DFT results

compound & space group & system & theory & remark & result \\
\hline
AgBaGe$_3$ & I4mm, tetragonal & - & r²SCAN & - & min. optical phonon freq. at Γ (imag. as negative) 80.69 1/cm \\
ordered HgS$_{0.25}$Se$_{0.75}$ & Pm, monoclinic & - & r2SCAN-L & - & cell volume per atom 29.5 A^3/atom \\
ZnW$_2$Se$_4$ & Fd$\bar{3}$m, cubic & - & MS-B86bl & - & formation energy 0.12 eV/atom \\
ZnCoCa$_2$O$_2$Se$_2$ & P3m1, trigonal & - & SevenNet-0 (machine-learned potential) & not the ground state & cell volume per atom 19.3 A^3/atom \\
ordered Rb$_{0.5}$K$_{0.5}$Cl & R$\bar{3}$m, rhombohedral & - & GGA-PBEsol & without LO-TO splitting & highest optical phonon frequency at Γ 145 1/cm \\
Ba2LiAuAs2 & P-6m2 & -1% biaxial strain in the (10-10) plane & HISS+SOC & - & cell volume per atom 26.6 A^3/atom \\
PdB & Cmcm & - & HISS & - & theoretical band gap E$_g$ 0.00 eV \\
Mg$_4$CsP$_2$As & P4/mmm, tetragonal & - & SG4 & - & single-crystal elastic constant C13 11.07 GPa; single-crystal elastic constant C33 41.51 GPa; single-crystal elastic constant C44 10.84 GPa; VRH Poisson's ratio 0.227; polycrystalline longitudinal sound velocity 4.313 km s⁻¹; transverse sound velocity v$_t$ of the polycrystalline aggregate 2.562 km s⁻¹ \\